Simulation summary

Compound; Symmetry; Case; Functional; Remark; Result
diamminemagnesium chloride; C2/m, #12; substitutional Mn on the Mg site (MnMg); r2SCAN+rVV10 with HSE06 band edges; The perfect crystal gains by a distortion that a defect or a carrier set off in another calculation, so it is probably unstable at 0 K, and these numbers are for the undistorted form; "unpaired electrons (charge +2) 3; unpaired electrons (charge +1) 4; unpaired electrons (charge 0) 5"
Al₇BN₈; Cm, #8; Mg interstitial defect (Mgᵢ); r2SCAN with HSE06 band edges; -; "unpaired electrons (charge +2) 0.00; unpaired electrons (charge +1) 1"
Na3SbO3; I-43m; interstitial O; r2SCAN with HSE06 band edges; -; "unpaired electrons (charge +2) 0.00; unpaired electrons (charge 0) 0.00; unpaired electrons (charge -1) 1; unpaired electrons (charge -2) 0.00"
stannite Cu₂CdSiTe₄; -; Cu antisite on the Si site (CuSi); r2SCAN+rVV10 with HSE06 band edges; further charges may be stable; "unpaired electrons (charge -1) 2; unpaired electrons (charge -2) 1"
MgBeSn₂P₄; I4̄, #82; substitutional C on the P site (CP); r2SCAN with HSE06 band edges; further charges may be stable; "unpaired electrons (charge 0) 1; unpaired electrons (charge -1) 0.00"
chalcopyrite GaSb₀.₅As₀.₅; -; Sb antisite on the Ga site (SbGa); r2SCAN+rVV10 with HSE06 band edges; -; "unpaired electrons (charge +2) 0.00; unpaired electrons (charge +1) 1; unpaired electrons (charge 0) 0.00"
aluminium arsenide; -; substitutional Ti on the Al site (TiAl); r2SCAN with HSE06 band edges; -; "unpaired electrons (charge +1) 0.00; unpaired electrons (charge 0) 1; unpaired electrons (charge -1) 2"
C16H13ClO2S; P-1; N on O's site, site 2i at 0.16 0.33 0.49; r2SCAN+rVV10 with HSE06 band edges; -; "unpaired electrons (charge 0) 1; unpaired electrons (charge -1) 0.00"
LiNbO3-type zinc metagermanate; R3c, #161; missing Zn atom (VZn); r2SCAN with HSE06 band edges; -; "unpaired electrons (charge +2) 0.00; unpaired electrons (charge +1) 1; unpaired electrons (charge 0) 0.00; unpaired electrons (charge -1) 1; unpaired electrons (charge -2) 0.00"
ZnBeTe₂; Pmn2₁, #31; native Te interstitial (Teᵢ); r2SCAN+rVV10 with HSE06 band edges; further charges may be stable; "unpaired electrons (charge +1) 1; unpaired electrons (charge 0) 0.00; unpaired electrons (charge -2) 0.00"
Ga₂TeSe₂; I4₁md, #109; substitutional N on the Se site (NSe); r2SCAN+rVV10 with HSE06 band edges; further charges may be stable; "unpaired electrons (charge 0) 1; unpaired electrons (charge -1) 0.00"
olivine-type calcium thiosilicate; -; substitutional vanadium on the Ca site, crystallographic site 4c, frac. coords. [0.23, 0.25, 0.48]; r2SCAN with HSE06 band edges; -; "unpaired electrons (charge +2) 1; unpaired electrons (charge +1) 2; unpaired electrons (charge 0) 3; unpaired electrons (charge -1) 4"
CuC2N3; Cmcm; Li on Cu's site; r2SCAN+rVV10 with HSE06 band edges; Its formation energy is below zero at every Fermi level, so either the crystal takes up this defect in bulk, or a competing phase that would limit it isn't listed; "unpaired electrons (charge +1) 1; unpaired electrons (charge 0) 0.00"
BaZn2Si2O7; Cmcm; K on Ba's site; r2SCAN with HSE06 band edges; further charges may be stable; "unpaired electrons (charge 0) 1; unpaired electrons (charge -1) 0.00"
MgCN2; R-3m; Cu on Mg's site; r2SCAN with HSE06 band edges; -; "unpaired electrons (charge +1) 2; unpaired electrons (charge 0) 1; unpaired electrons (charge -1) 0.00; unpaired electrons (charge -3) 0.00"
ordered CdSe₀.₂S₀.₈; R3m, #160; native S interstitial (Sᵢ); r2SCAN+rVV10 with HSE06 band edges; -; "unpaired electrons (charge +1) 1; unpaired electrons (charge 0) 0.00"